Crystal & Space group & Theory & Calculated band gap [eV] & expt. \\
\hline
Ag32Zr8OSe31 & Cm & HSEsol & 1.73 & - \\
ordered As2Te1.5Se1.5 & Cm & r2SCAN+rVV10 & 0.49 & As2Te1.5Se1.5 (alloy, amorphous): optical gap 0.94 eV (optical absorption edge) \\
Na15CuPt8H16F64 & C2 & r2SCAN meta-GGA & 0.85 & - \\
ordered CdSiAs1.5P0.5 & C2 & HSE06 hybrid DFT & 1.72 & - \\